First-principles data

With DD-PBE0 on HSE06 geometries, we obtain for Cu at the Ga position in α-gallium nitride (charge +1, spin 3/2, about C3v symmetry, nucleus: Ga with 4 N at 1.94 to 1.96 Å, 6.37 Å from the atom with the most spin, mean of 6 alike) (remark: the isotropic part lacks core polarization) an isotropic hyperfine parameter a(⁶⁹Ga) of -2.58 MHz and a Ga-69 dipolar hyperfine constant A_dip (A∥ = A_iso + 2A_dip) of 0.35 MHz.